When GaN3Y2 (P-3m1) (at 10 GPa) is calculated with PET-OMat-S (machine-learned potential), the volume is 12.3 A^3/atom.